BiSnSbTe4, 2D form, bilayer, parallel stacking, Te over Bi; PW91; theoretical lowest direct bandgap: 0.591 eV
ordered GaSe0.5S0.5, 2D form; HSE06 hybrid DFT; theoretical lowest direct bandgap: 3.304 eV
lead selenide (PbSe), 2D form, double layer, interlayer rotation 180°, Pb–Pb eclipsed across the interface; DFT-LDA; theoretical lowest direct bandgap: 0.610 eV
molybdenum ditelluride (MoTe2), 2D form, bilayer, 180° twist, Te on top of Mo; DFT-LDA; theoretical lowest direct bandgap: 1.152 eV
MoSTe, 2D form; HSEsol; theoretical lowest direct bandgap: 2.087 eV
ordered In0.5Ga0.5S, 2D form; PBE+D3(BJ); theoretical lowest direct bandgap: 2.070 eV
LaLuGeI2, sheet, two layers, turned 180°, I over Lu; WC (remark: doubtful: the gap is so narrow that the bands may be crossed or inverted); theoretical lowest direct bandgap: 0.268 eV
thallium(I) oxide (Tl2O), 2D form, 180°-twisted bilayer with Tl directly above non-interfacial Tl; HSE06@PBE; theoretical lowest direct bandgap: 1.298 eV